Computed values

Pb₃Te₄ (lead telluride) in R3̄m, (112̄3) surface by r2SCAN+rVV10 -> work function 4.69 eV